Simulation summary

formula	system	functional	remark	thin-film resistivity at 295 K and 5 nm thickness [μΩ-cm]	thin-film resistivity at 295 K and 10 nm thickness [μΩ-cm]	thin-film resistivity at 295 K and 20 nm thickness [μΩ-cm]
fluorite-type purple plague	(111)-oriented single crystal, current direction [10-1], completely diffuse boundary scattering at the surfaces	r²SCAN + a Boltzmann size-effect model	not checked against measurements; its bulk resistivity comes from a calculation that missed its lab check	17.8	11.8	8.71